Simulation summary

- RbMnPuBr6 [P-31c]: r2SCAN+U plutonium 5f band centre (filled states only, valence band top at zero) -0.57 eV, number of 4p electrons per bromine atom in filled states 5.5, bromine 4p band centre (filled states only, valence band top at zero) -2.03 eV
- PtS [P42/mmc]: r2SCAN C11 215 GPa, C12 57.8 GPa, C13 127 GPa, C33 323 GPa, C44 29.2 GPa, C66 12.4 GPa